Simulation summary

Mg_Al-Ge_Al in α-Al₂O₃ was studied in r²SCAN (remark: some electrons of Ge_Al–Mg_Al(-4) may be the host's own; some electrons of Ge_Al(-3) may be the host's own), where its pairing energy (Ge_Al³⁻ + Mg_Al⁻ ⇌ (Ge_Al–Mg_Al)⁴⁻, energy released on pairing) equals -0.94 eV.

Within HSE06, V_In-N_P in ZB InP (remark: N_P–v_In(+3) can rearrange into a lower defect; the host may rearrange around N_P–v_In(+3); N_P–v_In can rearrange into a lower defect; v_In(0) can rearrange into a lower defect; the host may rearrange around v_In(0); v_In can rearrange into a lower defect) is found to have a pairing energy (N_P⁰ + V_In⁰ + 3 h⁺ ⇌ (N_P–V_In)³⁺, energy released on pairing) of 2.03 eV.